DFT results

- Fe₁₂Si₃Ge (space group No. 221): MS2 (remark: doubtful: the cells may be in different spin or electronic states, so their differences needn't come from the stated change) density of states within about 0.4 eV of the Fermi energy 0.772 states/eV per atom, spin polarisation of the electronic states near the Fermi level 58.48 %, mixing energy relative to Fe₃Ge and Fe₃Si in the Fm3̄m structure 2.033 meV per atom
- ZnAu₃ (space group No. 187), (112̄0) facet, t_film = 4.4 Å: HSE calculated E_gap 0.00 eV
- Ag₂NaCl₃ (space group No. 139), (100) facet, t_film = 5.8 Å: HSE average nearest-neighbor distance ⟨dNN⟩ 2.713 Å, slab thickness d between the centres of the outermost atoms 4.055 Å, shortest interatomic distance 2.690 Å
- SnGaTi₄ (space group No. 187), (112̄0) facet, t_film = 4.6 Å: rev-vdW-DF2 calculated E_gap 0.00 eV